[DFT (r2SCAN)] rhombohedral Pb2FeOsO6 (21-31) surface [R3, no. 146]: surface energy = 0.79 J/m2
[DFT (r2SCAN)] Zr3WN6 [Cmc21]: lattice thermal conductivity in its best direction at 300 K by the Boltzmann equation in r2SCAN = 7.74 W/(m K)
[DFT (r2SCAN)] Zr4Mo [I4/m]: bulk modulus = 99 GPa
[r²SCAN+rVV10] tetragonal Ti4SnTe [I4mm, no. 107]: density = 6.37 g/cm³, energy above competing phases = 55 meV/atom, cohesive energy = 4.71 eV/atom, states at Fermi level = 0.57 per eV per atom
[r²SCAN+DMFT at 600 K with no U on the anions, paramagnetic, at long wavelengths] tetragonal MgGaCrO4 [P4_122, no. 91]: long-wave refractive index by DMFT = 2.06
[DFT (r2SCAN)] orthorhombic Cu4Te3 [Pmmn, no. 59]: volume = 20.8 Å³/atom
[DFT (r2SCAN)] rhombohedral AuHgIn [R-3m, no. 166]: density = 11.96 g/cm³, energy above competing phases = 35 meV/atom, cohesive energy = 2.25 eV/atom, states at Fermi level = 0.38 per eV per atom
[hybrid DFT (HSE06)] Cu2CdGeSe2S2 [C2]: volume = 21.7 Å³/atom